Calculated properties

* zinc-blende gallium(III) antimonide (F-43m, cubic), Ge incorporated on the Ga sublattice, charge state +1: DFT-PBEsol (remark: the host's gap nearly or wholly closes in this functional) isotropic on-site force constant of Ge 8.8 eV/Å²